We ran PBE0-D3(BJ) on the gas-phase reaction GaH2Et → GaHEt + H (remark: not checked against measurements) and found that its bond dissociation enthalpy at 298 K is 321.8 kJ mol⁻¹ and its entropy of reaction, ΔS_rxn (T = 298 K, P = 1 bar) is 114 J/(mol K).
We ran DFT-PBEsol on interstitial Cl in Al2Lu (Fd-3m) (remark: not checked against measurements) and found that its formation energy relative to the most stable Cl site in the extreme Al-rich limit, where a native defect has zero formation energy is 1.96 eV, its formation energy relative to the most stable Cl site in the extreme Lu-rich limit, where a native defect has zero formation energy is 1.48 eV and its defect formation energy relative to the lowest-energy Cl site, with chemical potentials halfway between their extremes is 0.97 eV.